First-principles data

CaPdCu4 (F-43m); OFR2; D(E) averaged from about 0.2 eV below to about 0.2 eV above EF: 0.261 states/eV per atom
LiIrSe2 (P-3m1); r2SCAN; average lattice thermal conductivity at room temperature: 10.05 W m-1 K-1; phonon thermal conductivity perpendicular to the c-axis at room temperature: 14.19 W m-1 K-1; c-axis phonon thermal conductivity κph at room temperature: 1.785 W m-1 K-1; directionally averaged lattice thermal conductivity at room temperature without isotope scattering: 10.29 W m-1 K-1
BaSrCaSeO6 (F-43m); HSE06; a: 8.104 Å; density ρ: 5.490 g/cm³; average nearest-neighbor distance: 2.057 Å
MgSe (P42/mnm), +1.6% biaxial strain in the (100) plane, other dimensions held; r2SCAN; average nearest-neighbor distance: 2.588 Å; distance from selenium to the closest atom in its first coordination shell: 2.588 Å; largest Se–ligand distance in the first coordination shell: 2.619 Å